Calculated properties

Zr6TiV3Ag2 (space group Pmm2) by PBEsol (remark: doubtful) -> density 7.224 g/cm³, mean distance to the nearest neighbour 2.838 Å
Li9NO3 (space group Pm-3m, cubic) by r2SCAN -> formation energy -1.43 eV per atom
Co3Fe (space group P63/mmc, hexagonal) by r2SCAN -> net magnetic moment 2.06 μB per atom
In3GaAl2Sb5P (space group Cm) by HSE06 -> calculated smallest direct gap 0.898 eV, median energy of the optical transitions 3.794 eV
CdGdAsO (space group P4/nmm, tetragonal) by LDA+U+SOC -> hole mass (harmonic mean over directions) 0.224 m_e, largest spin moment on one atom 6.817 μB, largest orbital moment on one atom, in size 0.015 μB
ordered Cs2AuAs0.5P0.5 (space group Amm2, orthorhombic) by HSE06 -> calculated band gap 1.45 eV
Ga2In4P3As3 (space group P3m1, trigonal) by GAM -> bulk modulus 51 GPa
InAl2N2Sb (space group Cm) by PBEsol -> formation energy -0.42 eV per atom
Zn2MnSrBaAs2O2 (space group I4mm, tetragonal) by r2SCAN -> net magnetic moment 0.54 μB per atom
CdScPS (space group R3m) by PBEsol -> bulk modulus 63 GPa
Mo2NbC2 (space group R-3m, rhombohedral) by PBEsol -> density of states within about 0.2 eV of the Fermi level 0.505 states/eV per atom, shear modulus (Hill average) 133.6 GPa, Young's modulus (Hill average) 348.5 GPa, elastic constant C11 529.2 GPa, elastic constant C12 164.5 GPa, elastic constant C13 197.7 GPa
NiPt2Fe8Mn (space group Pmm2, orthorhombic) by PBEsol (remark: doubtful) -> volume 11.7 Å³ per atom
BaAl2V2O8 (space group P-3) by SevenNet-l3i5 (machine-learned potential) -> elastic constant C44 19.66 GPa, Poisson's ratio (Hill average) 0.358, longitudinal speed of sound in a polycrystal 5.604 km/s, transverse speed of sound in a polycrystal 2.638 km/s, elastic Debye temperature 345.7 K
W4Nb2TaNi (space group C2/m, monoclinic) by PET-OMat-S (machine-learned potential) (remark: without LO-TO splitting) -> highest zone-center phonon frequency 279 cm⁻¹
Au5HfY4 (space group P4/mmm, tetragonal), using the Y4HfRh5 cell parameters by PBEsol -> density of states within about 0.2 eV of the Fermi level 0.688 states/eV per atom
VRu2MoN4 (space group P3m1) by MACE-MPA-0 (machine-learned potential) -> bulk modulus 289 GPa